At the r2SCAN+rVV10 level, HfTaB2 (Amm2) shows a magnetization M of 0.0 μB/atom.
According to vdW-DF3-opt2, Ga2SeS (P-3m1) has a magnetization M of 0.0 μB/atom.